Calculated properties

A neutral Zn vacancy in Mo2ZnO4 [P-1] (42-atom cell) was studied in HSE06, where its density of states N(E) averaged over approximately E_F ± 0.4 eV equals 0.125 states/eV per atom.
Neutral interstitial Se (Seᵢ) in Zr₅Sb₃Se [P6₃/mcm] (36-atom cell) was studied in LDA, where its density of states N(E) averaged over approximately E_F ± 0.4 eV equals 0.598 states/eV per atom.
Within optB86b-vdW, HfZr6N7 [I4/mmm] is found to have a density of states N(E) averaged over approximately E_F ± 0.4 eV of 0.326 states/eV per atom.
The neutral C vacancy (VC) (next to 2 Mo, 1 Nb and 3 Ti) in Ti₄NbMo₃C₄ [R3m] (24-atom cell) was studied in HISS, where its density of states N(E) averaged over approximately E_F ± 0.4 eV equals 0.488 states/eV per atom.
Within r2SCAN, a neutral Ru-on-Mo antisite (RuMo) (site 2 of 2) in NbMo₂RuN₄ [P3m1] (32-atom cell) is found to have a density of states N(E) averaged over approximately E_F ± 0.4 eV of 0.493 states/eV per atom.
NbW2Ta [Immm] was studied in HISS, where its density of states N(E) averaged over approximately E_F ± 0.4 eV equals 0.636 states/eV per atom.
Pt₄S₂Se₅Te [P3m1] was studied in HSE06+D3(BJ), where its density of states N(E) averaged over approximately E_F ± 0.4 eV equals 0.191 states/eV per atom.
Substitutional Pb on the Ag site (PbAg) in AgNiTe₂ [R3̄m] (1 in 7) was studied in LDA, where its density of states N(E) averaged over approximately E_F ± 0.4 eV equals 0.602 states/eV per atom.